DFT results

compound & symmetry & system & theory & remark & engineering shear strain γ at the ideal shear strength [%] \\
\hline
NbN & Fm-3m & in shear on (111) along [-1-12], other stresses relaxed & r²SCAN & not checked against measurements; in r2SCAN the structure is unstable, or nearly so, even before it's strained; earlier instabilities weren't tested & 29.9 \\
CdSe & F-43m & shear plane (111), shear direction [1-10], remaining stresses zero & PBEsol & not checked against measurements & 31.5 \\
Ti2AlC & P63/mmc & Mₙ₊₁AXₙ structure, (0001) plane sheared along [2-1-10], remaining stresses relaxed to zero & RPBE & not checked against measurements & 14 \\
Ga2O3 & R-3c & corundum phase, relaxed shear deformation on the (0001) plane in the [2-1-10] direction & RPBE & not checked against measurements & 13.2 \\
MgF2 & P42/mnm & rutile-type structure, shear on (010) along [001], other stresses relaxed & PBEsol & not checked against measurements & 36.8 \\
V2AlC & P63/mmc & Mₙ₊₁AXₙ structure, (0001) plane sheared along [1-100], remaining stresses relaxed to zero & PBEsol & not checked against measurements & 11.8 \\
ZrSi2 & Cmcm & C49 (axes c < a < b), (010)-plane shear along [100], relaxed shear with all other stresses zero & RPBE & not checked against measurements & 17.5 \\
SrF2 & Fm-3m & fluorite-type structure, in shear on (001) along [100], other stresses relaxed & r²SCAN & not checked against measurements; in r2SCAN an instability sets in before the peak & 42 \\